With detailed balance with unit sticking on r2SCAN+rVV10//rev-vdW-DF2, we obtain for Al(Me-amd)(CH3)2 adsorbed on Al/Cu-terminated η2-CuAl(001) (axes b < c < a) (Me-amd: N,N'-dimethylacetamidinate) (remark: the same calculation in rev-vdW-DF2 missed its lab check on binding energies) a log10(kd/s⁻¹) for desorption at 200 °C of 0.7, a log10(kd/s⁻¹) for desorption at 300 °C of 4.3 and a log10(kd/s⁻¹) for desorption at 400 °C of 6.8.